* scheelite-type yttrium orthovanadate, Ni dopant on a vanadium site (Ni_V), 25% Ni doping: DSH (remark: doubtful: the cells may be in different spin or electronic states, so their differences needn't come from the stated change) calculated widest band gap in the vicinity of the Fermi level 2.455 eV, calculated energy gap between occupied and unoccupied states 1.104 eV, net spin magnetic moment per cell 5 μ_B, maximum local spin moment 2.332 μ_B [observed: undoped YVO4 (I41/amd): band gap = 3.5 eV (host of activated phosphor)]
* Ca3RhCu (space group Pmmn): DFT (r2SCAN) lattice parameter a 4.194 Å, length of lattice vector b 9.233 Å, lattice parameter c 6.552 Å, density 3.753 g cm⁻³, mean nearest-neighbour (NN) spacing 2.752 Å, minimum atomic pair distance r_min 2.457 Å
* (100)-oriented ScSeS surface (space group P-1), 11.2 Å slab: DFT-PBEsol conduction band minimum below the vacuum level 4.15 eV
* MoRuNi, thin film exposing the (010) face, roughly 8 angstroms thick, using the ordered phase's crystallographic axes, outermost nickel atoms replaced by iridium: DFT (LDA) work function Φ 5.07 eV
* Li3NbO4 (space group I-43m), P substituting for O (next to 3 Li and 3 Nb), 1 in 16: DFT-PBEsol net spin magnetic moment per cell 1 μ_B, maximum local spin moment 0.297 μ_B
* Mo3W3Al8 (space group Amm2): DFT (r2SCAN) density 8.228 g cm⁻³, mean nearest-neighbour (NN) spacing 2.689 Å, lattice parameter a 4.535 Å, length of lattice vector b 4.536 Å, lattice parameter c 20.70 Å, average distance between W and its 14 nearest neighbours 2.878 Å
* Y₂S₂Se (space group Immm), Cl dopant on a S site (ClS), on 1 of 14 sublattice sites: PET-OMat-S (machine-learned potential) substitution energy E_sub -0.22 eV
* Na₂BaMgP₂O₈ (space group P-3): vdW-DF-C09 calculated widest band gap in the vicinity of the Fermi level 5.268 eV, calculated energy gap between occupied and unoccupied states 5.268 eV
* In₈Te₃Se₄S (space group P3m1), neutral In monovacancy (VIn) (site 4 of 8), pure-element reservoirs, 48-atom supercell: r2SCAN+D3(BJ)-ATM formation enthalpy 3.14 eV
* Mg6SeSTe4 (space group Cm): DFT (LDA) (remark: doubtful: it includes the strain energy of another functional's geometry) formation energy -1.00 eV/atom
* ScNi4Au (space group F-43m), neutral Au-on-Ni antisite, 24-atom cell, from the pure elements: DFT-PBEsol formation enthalpy 0.28 eV
* (110)-oriented CoNiCu₃Al₅ surface (space group P4mm), 8.2 Å slab: DFT (r2SCAN) magnetic moment per atom 0.07 Bohr magnetons per atom
* HfZrCS (space group R3m), neutral C monovacancy (VC), supercell of 28 atoms: HISS+SOC density of states within about 0.4 eV of the Fermi energy 0.249 states/eV per atom
* (11-20)-oriented CoNi₃Cu₂ surface (space group P3m1), 7.4 Å slab: DFT-PBEsol work function Φ 4.50 eV
* Zr₂TiS₄Se₂ (space group Cm): HSE06+D3(BJ) (remark: doubtful: it includes the strain energy of another functional's geometry) formation energy -1.61 eV/atom
* Cs₂NaFeBr₆ (space group I4/mmm), Rb dopant on a Cs site (RbCs), on 1 of 6 sublattice sites: DFT (r2SCAN) (remark: not the ground state) net spin magnetic moment per cell 15 μ_B, maximum local spin moment 4.009 μ_B
* 2H-tantalum diselenide (space group P6₃/mmc), Mg dopant on a Ta site (MgTa), on 1 of 8 sublattice sites: r2SCAN+D3(BJ) lattice parameter a 3.469 Å, lattice parameter c 13.02 Å, ⟨d⟩ from the doped site to its 6 NNs 2.678 Å, relative change in volume per atom 1.732 %
* YNi₂In (space group P6₃/mmc), neutral antisite Ni on the In sublattice (NiIn), supercell of 32 atoms: PBEsol+DMFT highest long-lived on-site d-electron moment in the paramagnetic (PM) phase 0.174 μ_B, maximum instantaneous local moment of a d shell 1.032 μ_B
* Sr4PSbICl (space group P2/m): DFT (r2SCAN) (remark: doubtful: the cell and its end members may not have kept one structure) energy relative to the composition-weighted average of Sr₄PSbI₂ and Sr₄PSbCl₂ in their P2/m forms 32.93 meV per atom
* Na₃Pt₁₀Si₅ (space group R32), Au dopant on a Pt site (AuPt) (site 1 of 3), on 1 of 20 sublattice sites: DFT (r2SCAN) density of states within about 0.4 eV of the Fermi energy 0.287 states/eV per atom
* K4OBr2 (space group I4/mmm), (100) surface, 5.1 Å film: r2SCAN+D4 ionization potential (IP) 2.67 eV
* W2Mo2SSe7 (space group P3m1), neutral Se vacancy (site 1 of 7), 36-atom cell: rev-vdW-DF2 calculated widest band gap in the vicinity of the Fermi level 0.590 eV, calculated energy gap between occupied and unoccupied states 0.590 eV
* In₂TeSe (space group Cm), nanosheet, thickness of 4 layers: HSE06+D3 cleavage energy Ecl 0.25 J/m^2
* MgVO₃ (space group Cmcm): PBEsol+DMFT highest long-lived on-site d-electron moment in the paramagnetic (PM) phase 1.012 μ_B, maximum instantaneous local moment of a d shell 1.586 μ_B